compound; case; functional; remark; result
bare Ru(0001) slab; "reaction [C2F3O2]* + HfCl4 → Cl* + [C2F3O2]HfCl3* at a full inhibitor layer of CF3COOH (bound by CF3COOH → C2O2F3* + ½ H2; 6.3 per nm²), 1.57 nm² cell, gas at 10 Pa"; transition-state theory on rev-vdW-DF2//r2SCAN+rVV10; "not checked against measurements; from a constrained structure, not a true saddle; the top may be a constrained point on the way into the layer; with estimated vibrations"; "log k (base 10, k in s⁻¹) for the surface reaction from the adsorbed state at 250 °C -10.7; decadic logarithm of the reverse reaction rate constant, k in s⁻¹, at 250 °C -9.9; base-10 logarithm of the reactive sticking coefficient, 250 °C -25.7"
bare Cu(111) slab; "reaction [C3H7O]* + Ru(EtCp)2 → EtCp* + [C3H7O]Ru(EtCp) (Ru(EtCp)2 = bis(ethylcyclopentadienyl)ruthenium) at a full inhibitor layer of isopropanol (bound by iPrOH → C3H7O* + ½ H2; 3.4 per nm²), 1.48 nm² cell, gas at 10 Pa"; transition-state theory on rev-vdW-DF2//r2SCAN+rVV10; "not checked against measurements; a lower path may exist; an inhibitor lifts off the surface, over an unknown barrier; from a constrained structure, not a true saddle; includes a rearrangement of the surface; the products lie above the transition state; the top may be a constrained point on the way into the layer; with estimated vibrations"; log k (base 10, k in s⁻¹) for the surface reaction from the adsorbed state at 250 °C -7.1
methylated amorphous SiO2 (a model of SiOCH), with 2.8 Si-CH3 and 1.4 OH per nm²; "reaction PhPO3H2 → C6H6O3P* + H* (by O-H scission, opening one of the surface's Si-O bonds; PhPO3H2 = phenylphosphonic acid), 1.45 nm² cell, gas at 10 Pa"; transition-state theory on optB88-vdW//r2SCAN+rVV10; "r2SCAN+rVV10 missed its lab check on sticking probabilities; a lower path may exist; one patch of a glass that a learned potential made; the slab may have a lower form; with estimated vibrations"; log k (base 10, k in s⁻¹) for the surface reaction from the adsorbed state at 250 °C -4.7
(NH2 + H)/Si(100)-(2×1) (1 NH2 and 1 H per dimer, all NH2 on the same side of the row); reaction Si-H* + MoO2Cl2 → Si-(MoO2Cl2·H)*, 1.18 nm² cell, gas at 10 Pa; transition-state theory on HSE06-D3(BJ)//r2SCAN+rVV10; "r2SCAN+rVV10 missed its lab check on sticking probabilities; an approximate top, which may be no true saddle"; log k (base 10, k in s⁻¹) for the surface reaction from the adsorbed state at 250 °C 4.0
amorphous MoO3 with 4.1 × 10¹⁴ OH/cm² (model of Mo native oxide); "reaction [C5H4N]H* + MoO2Cl2 → [C5H4N]MoO2Cl* + HCl at a full inhibitor layer of pyridine (bound by pyridine → C5H4N* + H*; 2.0 per nm²), 1.46 nm² cell, gas at 10 Pa"; transition-state theory on HSE06-D3(BJ)//r2SCAN+rVV10; "not checked against measurements; a structure isn't fully relaxed; from a constrained structure, not a true saddle; its electronic state is in doubt; one patch of a glass that a learned potential made; with estimated vibrations"; log k (base 10, k in s⁻¹) for the surface reaction from the adsorbed state at 400 °C 3.6
bare W(110); "reaction [C2H5O]* + HfI4 → I* + [C2H5O]HfI3 at a full inhibitor layer of ethanol (bound by EtOH → C2H5O* + ½ H2; 6.7 per nm²), less one molecule per cell,, 1.48 nm² cell, gas at 10 Pa"; transition-state theory on rev-vdW-DF2//r2SCAN+rVV10; "not checked against measurements; from a constrained structure, not a true saddle; the reference layer relaxed to a lower form; the top may be a constrained point on the way into the layer; with estimated vibrations"; log k (base 10, k in s⁻¹) for the surface reaction from the adsorbed state at 250 °C -6.3
amorphous HfO2 with 6.7 OH/nm² after Mo(cht)(CO)3 → Mo(cht)(CO)2* + CO; reaction Mo(cht)(CO)2* + H2 → MoH(CO)2(cht·H)*, 1.19 nm² cell, gas at 10 Pa; transition-state theory on rev-vdW-DF2//r2SCAN+rVV10; "not checked against measurements; a barrierless path may exist; a lower path may exist; one patch of a glass that a learned potential made; the precursor's own reaction is doubtful; the reference surface relaxed to a lower form; the saddle may be that of another motion; the surface rearranged as it relaxed"; log k (base 10, k in s⁻¹) for the surface reaction from the adsorbed state at 250 °C -3.1
OH-terminated amorphous Al2O3 (7.2 OH nm⁻²); "reaction O-[C3H9Si]* + InMe3 → O-InMe2* + [C3H9Si]Me (InMe3 = trimethylindium) at a full inhibitor layer of (dimethylamino)trimethylsilane (bound by SiMe3(NMe2) + H* → SiC3H9* + C2H7N; 2.7 per nm²), 1.11 nm² cell, gas at 10 Pa"; transition-state theory on ωB97M-V//r2SCAN+rVV10; "not checked against measurements; one patch of a glass that a learned potential made; the slab has a lower form; with estimated vibrations"; log k (base 10, k in s⁻¹) for the surface reaction from the adsorbed state at 250 °C -4.7
clean (100)-oriented TiN surface; "reaction [C4H9S]* + MoO2Br2 → Br* + [C4H9S]MoO2Br at a full inhibitor layer of butanethiol (bound by BuSH → C4H9S* + ½ H2; 5.6 per nm²), 1.78 nm² cell, gas at 10 Pa"; transition-state theory on optB88-vdW//r2SCAN+rVV10; "not checked against measurements; from a constrained structure, not a true saddle; the reference layer relaxed to a lower form; the top may be a constrained point on the way into the layer; with estimated vibrations"; log k (base 10, k in s⁻¹) for the surface reaction from the adsorbed state at 400 °C -2.9
amorphous WO3 with 4.1 OH per nm² (a model of tungsten's native oxide), carrying the product of O-H* + Mo(MeCp)(CO)2(NO) → O-Mo(CO)2(NO)* + MeCpH; reaction Mo(CO)2(NO)* + H2 → MoH(CO)2(NO)* + H* (with that H on an atom that held the fragment), 1.46 nm² cell, gas at 10 Pa; transition-state theory on HSE06-D3(BJ)//r2SCAN+rVV10; "not checked against measurements; a lower path may exist; includes a rearrangement of the surface; one patch of a glass that a learned potential made; the path was followed in a higher electronic state; the precursor's own reaction is doubtful; with estimated vibrations"; log k (base 10, k in s⁻¹) for the surface reaction from the adsorbed state at 250 °C 0.7
bare (010) surface plane of NiSi (Pnma indexing, shortest cell edge along b); "reaction Hf(NMe2)4 → C8H23HfN4* + H* (by C-H scission; Hf(NMe2)4 = tetrakis(dimethylamido)hafnium) at a full inhibitor layer of butanethiol (bound by BuSH → C4H9S* + H*; 4.4 per nm²), less one molecule per cell,, 1.13 nm² cell, gas at 10 Pa"; transition-state theory on optB88-vdW//r2SCAN+rVV10; "not checked against measurements; crowded by its periodic images; the inhibitors move aside, over an unknown barrier; the reference layer relaxed to a lower form; the slab has a lower form; with estimated vibrations"; log k (base 10, k in s⁻¹) for the surface reaction from the adsorbed state at 250 °C -10.2
bare Pt(111) slab; "reaction Hf(NMe2)4 → Hf(NMe2)3* + NMe2* (Hf(NMe2)4 = tetrakis(dimethylamido)hafnium) at a full inhibitor layer of butylphosphonic acid (bound by BuPO3H2 → PC4H10O3* + ½ H2; 4.8 per nm²), 1.67 nm² cell, gas at 10 Pa"; transition-state theory on rev-vdW-DF2//r2SCAN+rVV10; "not checked against measurements; a surface atom is drawn up, over an unknown barrier; from a constrained structure, not a true saddle; the inhibitors move aside, over an unknown barrier; with estimated vibrations"; log k (base 10, k in s⁻¹) for the surface reaction from the adsorbed state at 250 °C -24.5
bare Co(0001) slab; reaction CCTBA → Co2(CO)5(C6H10)* + CO* (CCTBA = dicobalt hexacarbonyl tert-butylacetylene), 1.47 nm² cell, gas at 10 Pa; transition-state theory on optB88-vdW//r2SCAN+rVV10; "r2SCAN+rVV10 missed its lab check on sticking probabilities; from a constrained structure, not a true saddle; with estimated vibrations"; log k (base 10, k in s⁻¹) for the surface reaction from the adsorbed state at 250 °C 10.3
Si0.5Ge0.5(100)-(2×1):H (1 H per dimer atom); reaction Ge-H* + MoF6 → Ge-F* + MoHF5, 1.22 nm² cell, gas at 10 Pa; transition-state theory on rev-vdW-DF2//r2SCAN+rVV10; "this method missed its lab check on sticking probabilities; a higher saddle may lie on the way; an electron probably moves on adsorption; one random arrangement of the alloy; the path was followed in a higher electronic state; with estimated vibrations"; log k (base 10, k in s⁻¹) for the surface reaction from the adsorbed state at 250 °C 1.4